* AlGeNi4Zn2 [P4/mmm]: r2SCAN ΔE_f -0.34 eV per atom
* Al7CuIn8O24 [P-6m2]: r²SCANh ΔE_f -2.38 eV per atom
* B11V4 [P6/mmm]: r2SCAN ΔE_f -0.22 eV per atom
* Ba3Ga3Sn2SbO14 [P321]: r2SCAN ΔE_f -2.23 eV per atom
* C3Te2Zr4 [P63/mmc]: r2SCAN ΔE_f -0.78 eV per atom
* C3Te6Zr7 [P-31m]: OFR2 ΔE_f -0.94 eV per atom
* SnWO4 (tin(II) tungstate) [C2/c]: r2SCAN ΔE_f -1.95 eV per atom; vs lab value: SnWO4 (phase not stated): formation enthalpy -1163 kJ/mol (298 K)
* AlLa2P3 [Pnma]: r2SCAN ΔE_f -1.42 eV per atom
* PRe2 [Pnma]: r2SCAN ΔE_f -0.31 eV per atom
* SnP3 (tin triphosphide) [R-3m]: r²SCAN+rVV10 ΔE_f -0.04 eV per atom
* CoGe2Ho [Cmcm]: r2SCAN ΔE_f -0.61 eV per atom
* InMgSbTe [Pmn21]: r2SCAN ΔE_f -0.60 eV per atom